ωB97M-V/C-PCM//B3LYP-D4 predicts that the conversion of Sc(OH)$_2$(OSc(OH)$_2$(H$_2$O))(H$_2$O) into ScCl(OH)$_2$(H$_2$O) and Sc(OH)$_3$(H$_2$O) by reaction with HCl in water (undissociated molecules at 1 mol/L in pure water, no explicit solvent) (remark: checked against only a few measurements) has a Gibbs free energy change for the reaction at 25 °C of -28.6 kJ/mol.